{"compound": "atomic F adsorbed on Al/Ni-terminated NiAl(110)", "method": "rev-vdW-DF2", "remark": "this method missed its lab check on binding energies", "harmonic ΔG_ads at 200 °C, 10 Pa [eV]": -3.92, "harmonic ΔG_ads at 300 °C, 10 Pa [eV]": -3.72, "harmonic ΔG_ads at 400 °C, 10 Pa [eV]": -3.52}
{"compound": "gas-phase reaction ZnMe(hfac) → ZnMe + hfac", "system": "hfac: hexafluoroacetylacetonato", "method": "CCSD(T)//PBE0-D3(BJ)", "remark": "not checked against measurements", "reaction enthalpy for bond cleavage at 298 K [kJ/mol]": 448.9}
{"compound": "wurtzite ZnO with 66.7% Mg on the cation sublattice", "system": "stress-free, one Mg32Zn16O48 SQS, homogeneous ferroelectric reversal along the path through the layered-hexagonal nonpolar reference", "method": "r²SCAN+rVV10", "remark": "not checked against measurements; the path passes a structure below both polar states", "polarisation switching barrier [meV per formula unit]": 17.4}
{"compound": "gas-phase reaction Ni(nacnac)2 → Ni(nacnac) + nacnac", "system": "nacnac: N,N'-dimethyl-2,4-pentanediiminato", "method": "PBE0-D3(BJ)", "remark": "not checked against measurements", "reaction enthalpy for bond cleavage at 298 K [kJ/mol]": 355.5, "entropy of reaction at 298 K and 1 bar [J/(mol K)]": 209}
{"compound": "the reaction AlH(CH3)2* + TaBr5* → AlH(CH3)2Br* + TaBr4* on Al-terminated Al3Ta(110)", "method": "rev-vdW-DF2", "remark": "further bonds break past the saddle", "breaking Ta-Br bond distance at the TS [angstrom]": 3.54, "TS Al···Br distance (bond formation) [angstrom]": 3.39, "absolute value of the transition-state imaginary frequency, frozen slab [cm^-1]": 36, "total net Bader charge of the adsorbed species in the TS geometry [e]": -3.16, "ZPE correction to the forward barrier [eV]": 0.00}
{"compound": "Si(110)-H surface (one H on each top Si atom) at an adsorbed HF coverage of 0.8 per nm²", "system": "1.25 nm² surface cell", "method": "r²SCAN+rVV10", "remark": "a rebuilt layer, which a real surface needn't reach", "mean QTAIM (Bader) atomic charge of added H bonded to 1 Si [e]": -0.68, "mean H-Si bond length for added H bonded to 1 Si [angstrom]": 1.500}
{"compound": "β-Si3N4(0001) with 6.0 F and 6.0 NH per nm²", "system": "C atom (in C4H10AlO; bonded to 3 H and Al) of reacted AlMe2(OiPr) (split into C4H10AlFO (with F from the slab, on F) and CH3 (on Si)), coverage 0.67 per nm²", "method": "HSE06 ΔSCF on r²SCAN+rVV10 geometries", "remark": "its lab check passed, but had no case like this; other products may be lower", "C 1s XPS peak position on a binding-energy scale zeroed at the adsorbate-free surface's vacuum level and calibrated with one measured line [eV]": 288.89}
{"compound": "gas-phase dissociative ionization e⁻ + BCl3(thf) → BCl3⁺ + THF + 2 e⁻", "system": "thf: tetrahydrofuran", "method": "B2GP-PLYP-D3(BJ)//ωB97X-D3(BJ)", "remark": "not checked against measurements", "reaction threshold energy from thermochemistry at 0 K [eV]": 12.16}
{"compound": "methylcyclopentadienyl (MeCp) adlayer on the (111) face of iridium", "system": "surface cell area 1.61 nm²", "method": "rev-vdW-DF2", "remark": "not checked against measurements; a forced packing, past saturation", "average formation energy per adsorbate at a coverage of 4.3 nm⁻², relative to gas-phase CH4 and H2 [eV]": 5.84}
{"compound": "InGaZnO4 (IGZO)", "space_group": "P2/m, #10", "system": "V_{O}–Sn_{Ga} center, Ga and Zn ordered in rows, charge +1, on the O site with 2 Ga at 1.88 to 2.15 Å and 2 Zn at 1.97 Å, atom: Sn with 4 O at 2.07 to 2.25 Å, part of the defect", "method": "r²SCAN", "Sn Bader charge q (ground state) [e]": 1.52}
{"compound": "amorphous SiO2 with 4.1 OH per 100 Å² of surface", "system": "reaction O-H* + Ru(EtCp)(dmpd) → O-Ru(EtCp)* + Hdmpd (Ru(EtCp)(dmpd) = (2,4-dimethylpentadienyl)(ethylcyclopentadienyl)ruthenium) at a full inhibitor layer of butylphosphonic acid (bound by BuPO3H2 + OH* → PC4H10O3* + H2O; 3.4 per nm²), less one molecule per cell,, 1.45 nm² supercell", "method": "rev-vdW-DF2//r²SCAN+rVV10", "remark": "not checked against measurements; an unconfirmed saddle; one patch of a glass that a learned potential made; the slab has a lower form", "E_TS − E(separated reactants) [eV]": 1.00, "activation energy E_a referenced to the adsorbed state [eV]": 1.88, "ΔE_TS, inhibited minus uninhibited surface, each at its best site [eV]": 1.51}
{"compound": "gas-phase reaction SiMe3(NEtMe) → SiMe2(NEtMe) + Me", "method": "a collision-limit estimate on CCSD(T)//PBE0-D3(BJ)", "remark": "not checked against measurements", "upper bound on log10(k∞/s⁻¹) at 200 °C": -22.8, "upper bound on log10(k∞/s⁻¹) at 300 °C": -15.5, "upper bound on log10(k∞/s⁻¹) at 400 °C": -10.5}
{"compound": "process H2O2 + GaCl2(AsH2)(H2O) → H2O + GaCl2(OAsH2)(H2O) in the aqueous phase", "system": "un-ionized molecules at 1 M in pure water, without explicit solvation", "method": "LC-ωPBE-D3(BJ)/SMD//B3LYP-D4", "remark": "checked against only a few measurements", "reaction free energy at 25 °C [kJ/mol]": -313.8}
{"compound": "Si2Cl6 adsorbed at the bare (010) face of β-Ga2O3", "system": "molecular adsorbate, areal density 0.73 nm⁻²", "method": "ωB97M-V//r²SCAN+rVV10", "remark": "not checked against measurements; partly dissociated, with a bond stretched by over 18%; the surface is metastable, as it has a lower form; at best metastable, as a reacted form is lower in r2SCAN+rVV10", "adsorption energy, negative when adsorption is favourable [eV]": -3.23}
{"compound": "HfO2 (Pca2₁) doped with Ce at 6.25% of the cation sublattice", "system": "(001) epitaxial film, +2% biaxial strain, alloy modeled by one Hf30Ce2O64 SQS", "method": "LDA", "remark": "not checked against measurements", "calculated band gap (counting any defect levels) [eV]": 2.05}
{"compound": "product complex of the gas-phase protolysis WH2Cp2 + HI → WH2CpI + CpH", "system": "singlet state", "method": "ωB97M-V//ωB97X-D3(BJ)", "remark": "not checked against measurements", "enthalpy relative to the separated reactants at 298 K [kJ/mol]": -25.0}
{"compound": "H-covered (000-1) surface of 4H-SiC", "system": "reaction SiH2(g) + H* → SiH3* (insertion in a surface bond) at a surface C atom, 0.98 nm² surface cell", "method": "ωB97M-V//r²SCAN+rVV10", "remark": "not checked against measurements; a structure isn't fully relaxed", "saddle-point energy relative to the separated reactants [eV]": 0.33}
{"compound": "Ca-Si co-doped wurtzite AlN with 16.7% Ca and 16.7% Si on the cation sites", "system": "(0001) epitaxial film, -2% biaxial strain, alloy modeled by one Al32Ca8Si8N48 SQS", "method": "r²SCAN+rVV10", "remark": "not checked against measurements", "a [angstrom]": 3.117, "unit-cell parameter c [angstrom]": 5.146}
{"compound": "amorphous In-Ga-Zn-O (In:Ga:Zn = 1:3:6)", "system": "Zn atom (neighbours O at 1.90, 1.93, 1.99 and 2.06 Å; nearest metal Ga at 2.71 Å; 4.25 Å from the defect) at an O vacancy (charge +1; the missing O was bonded to 2 Ga and 2 Zn; nearest metals Ga at 1.9 Å, Zn at 2.4 Å, Zn at 2.4 Å, Ga at 2.7 Å and Ga at 3.5 Å)", "method": "HSE06 on r²SCAN geometries", "remark": "not checked against measurements; a learned potential made the glass; the isotropic part lacks core polarization; this form is never the stable one in HSE06", "isotropic part of the ⁶⁷Zn hyperfine interaction [MHz]": 5.1, "zinc-67 principal hyperfine parameter A of smallest magnitude [MHz]": 4.6, "⁶⁷Zn HFC tensor principal value of intermediate magnitude [MHz]": 4.8, "largest-magnitude ⁶⁷Zn A-tensor principal component [MHz]": 5.9}
{"compound": "ZrCp(NMe2)3 adsorbed on bare MgO(100)", "system": "molecular adsorbate, areal density 0.71 nm⁻²", "method": "r²SCAN+rVV10", "remark": "a bond of the surface opens", "q_ads (Bader, net) [e]": -0.26, "adsorbate-induced shift of the vacuum level [eV]": 0.04}
{"compound": "anatase TiO2:Er (2 Er replacing Ti, 1 O vacancy, 12-formula-unit cell)", "system": "lowest-energy configuration found, zero stress, space group P1, axes of the ideal anatase cell with a ≤ b", "method": "PBEsol", "remark": "not checked against measurements; the cell is polar, so this may be a frozen ferroelectric's response; includes local shifts around the defects", "formal-charge ionic polarization [μC/cm2]": 1.9}
{"compound": "NCO⁻ formation from TeCl(NCO) by gas-phase DEA with loss of neutral TeCl", "method": "B2GP-PLYP-D3(BJ)//ωB97X-D3(BJ)", "remark": "not checked against measurements", "reaction threshold energy from thermochemistry at 0 K [eV]": -1.02}
{"compound": "ScAl", "space_group": "Pm-3m", "system": "H trapped at a vacancy of Al, H next to 1 Al and 4 Sc", "method": "r²SCAN+rVV10 on rescaled r²SCAN geometries", "remark": "not checked against measurements", "ZPE-uncorrected E_bind(H_i–vacancy) with attraction taken as positive [eV]": 0.68, "zero-point-corrected vacancy binding energy E_bind of interstitial H (ZPE from r2SCAN, positive when binding is favorable) [eV]": 0.66}
{"compound": "TiN (titanium nitride)", "space_group": "Fm-3m, #225", "system": "vacancy-assisted Ag migration, substituting for N, as a complex with a vacant N site", "method": "optB86b-vdW on r²SCAN geometries", "remark": "the same calculation in r2SCAN missed its lab check", "activation energy of diffusion at a fixed vacancy concentration [eV]": 3.46}